Computed values

ScSbS3 (P21/m); a photodiode's simulation (drift-diffusion, with HSE06's gap and AMSET on r²SCAN's bands); photodiode 3 dB bandwidth: 15.04 GHz; bandwidth-efficiency product (BEP): 15.04 GHz; photocurrent density at saturation: 2470.3 A/cm²; photodiode quantum efficiency (QE) at 405 nm: 100 %
Fe4RhGe (P4/mmm), j: 1.4, double counting: fixed, bands: r2scan, kelvin: 600; r²SCAN+DMFT at 600 K with J = 1.4 eV and a fixed double counting, paramagnetic, with an assumed rate for phonons; DMFT resistivity in the paramagnetic state at 600 K: 149 μΩ·cm; thermopower S (DMFT, PM phase, 600 K): 3.7 μV K⁻¹